According to DFT-HSE06, Li<sub>2</sub>CaHf<sub>2</sub>N<sub>4</sub> [R-3m] has a calculated least direct gap of 2.93 eV and a calculated band gap with spin-orbit coupling of 1.99 eV.
At the DFT-r2SCAN level, TiNb<sub>2</sub>WMoTc<sub>2</sub> [Pnma] shows a formation energy of -0.35 eV per atom.
According to r²SCAN+rVV10, Be3TeSe2 [P3m1] has a volume of 18.8 Å³ per atom.
According to r²SCAN+rVV10, TiTa<sub>2</sub>Co<sub>3</sub>Si<sub>2</sub>P [Imm2] has a formation energy of -0.72 eV per atom.
According to r²SCAN+rVV10, the AgCl (11-20) surface [P6<sub>3</sub>/mmc] (remark: about 1.0 eV less on a face of like energy) has a semilocal electron affinity of 5.41 eV and a semilocal ionisation energy of 7.10 eV. As measured, AgCl (Fm-3m) has an electron affinity of 3 eV and an ionisation energy of 7.55 eV (UPS).
At the the study of doping limits (r²SCAN, against HSE06's band edges) level, Li7Sr4CuSi4O16 [P-4] shows a p-type doping limit above the valence-band top of -0.92 eV and a n-type doping limit below the conduction-band bottom of 3.85 eV.
According to r²SCAN+rVV10, CdF<sub>2</sub>·2H<sub>2</sub>O [C222<sub>1</sub>] has a magnetic moment of 0.00 μB per atom.
At the r²SCAN+rVV10 level, the (013) surface of Pr4O3I4 [Pmm2] (remark: may be polar) shows a surface energy of 0.44 J/m².
At the DFT-r2SCAN level, the Zr<sub>3</sub>In (221) surface [Pm-3n] shows a work function of 3.71 eV.
According to DFT-r2SCAN, Cu<sub>4</sub>TeSe<sub>5</sub> [Pmmn] has a formation energy of -0.07 eV per atom.
At the r²SCAN+rVV10 level, defect pyrochlore Pb<sub>4</sub>Ru<sub>4</sub>O<sub>13</sub> shows a density of 8.88 g/cm³, an energy above competing phases of -42 meV/atom, a cohesive energy of 4.94 eV/atom and a states at Fermi level of 0.27 per eV per atom.
According to DFT-r2SCAN, the Ta<sub>3</sub>ZnN (001) surface [Cmcm] has a surface energy of 2.49 J/m².
According to DFT-r2SCAN, BaRuO<sub>4</sub> [I4<sub>1</sub>/amd] has a formation energy of -1.78 eV per atom.
According to G0W0@r²SCAN, CrNb4V2SiO20 [P2] has a calculated band gap by G0W0 of 3.18 eV.
According to DFT-HSE06, Na<sub>6</sub>Ca(SO<sub>4</sub>)<sub>4</sub> [P2<sub>1</sub>/c] has a calculated least direct gap of 7.26 eV.
According to DFT-r2SCAN, LuSc2P3 [P-3m1] has a density of 5.07 g/cm³, an energy above competing phases of 6 meV/atom, a cohesive energy of 5.48 eV/atom and a states at Fermi level of 0.10 per eV per atom.
According to DFT (LDA), MgRuSi [P4/nmm] has a bulk modulus of 116 GPa.
According to DFT-r2SCAN, the Pb<sub>4</sub>Pt<sub>3</sub>Sn<sub>5</sub>O<sub>24</sub> (101) surface [P2] (remark: may be polar) has a surface energy of 1.35 J/m².
According to DFT-r2SCAN, Sr<sub>4</sub>Sb<sub>2</sub>O [I4mm] has a formation energy of -1.82 eV per atom.
According to DFT-r2SCAN, Hf<sub>3</sub>C<sub>2</sub>Sb<sub>2</sub> [R-3m] has a density of 10.00 g/cm³, an energy above competing phases of 2 meV/atom, a cohesive energy of 6.45 eV/atom and a states at Fermi level of 0.17 per eV per atom.
According to DFT-r2SCAN, La<sub>4</sub>Y<sub>2</sub>O<sub>9</sub> [C2/m] has a volume of 15.5 Å³ per atom.
According to DFT-PBEsol, the (001) surface of Sc6Hf2Zr [Amm2] has a surface energy of 1.38 J/m².
According to DFT-r2SCAN, Y3RuSi3 [C2/m] has a formation energy of -0.92 eV per atom.
According to DFT-r2SCAN, the Ti<sub>5</sub>NbC<sub>4</sub> (101) surface [C2/m] has a work function of 4.11 eV.